bare TiN(100) surface, C atom (in C2H5; bonded to 2 H and C, and to Ti of the surface; one of 2 alike) of the adsorbed product of the step ZnEt* → Zn* + Et* (earlier: ZnEt2 dissociates at its bond to Et), surface concentration Γ = 0.86 nm⁻² by RPBE ΔSCF on r2SCAN+rVV10 geometries (remark: its lab check passed, but had no case like this; the product may have lower forms) => EB(C 1s) (EF = 0, calibrated to one experimental line) 283.29 eV
bare 4H-SiC(11-20), surface C atom (bonded to 3 Si, and to Si of the adsorbate; level with the adsorbate-free surface's top heavy atom) beside reacted SiH4 (split into SiH3 (on C) and H (on Si)), coverage 0.93 per nm² by HSE06 ΔSCF on r2SCAN+rVV10 geometries (remark: its lab check passed, but had no case like this; other products may be lower) => C 1s core ionization energy (relative to the vacuum level of the surface with no adsorbate, calibrated using one experimental peak) 288.76 eV, C 1s relative binding energy (substrate line set to zero) 0.87 eV
Pt(111) (clean surface), C atom (in C9H15Pt; bonded to H, 2 C and Pt; one of 2 alike) of the adsorbed product of the step Pt(MeCp)Me3 → C9H15Pt* + H* (Pt(MeCp)Me3 dissociates at a C-H bond of the ring's methyl), surface concentration Γ = 0.94 nm⁻² by r2SCAN ΔSCF on r2SCAN+rVV10 geometries (remark: its lab check passed, but had no case like this; the program warned about the relaxation's electronic state; the product may have lower forms) => EB(C 1s) (EF = 0, calibrated to one experimental line) 284.41 eV
OH/H-terminated Ge(100)-(2×1) (one of each per dimer, all OH on the same side of the dimer row), C atom (in C6H18N3Zr; bonded to 3 H and N; one of 6 alike) of the adsorbed product of the step O-H* + Zr(NMe2)4 → O-Zr(NMe2)3* + HNMe2, surface concentration Γ = 0.78 nm⁻² by HSE06 ΔSCF on r2SCAN+rVV10 geometries (remark: its lab check passed, but had no case like this; the product may have lower forms) => C 1s core ionization energy (relative to the vacuum level of the surface with no adsorbate, calibrated using one experimental peak) 290.38 eV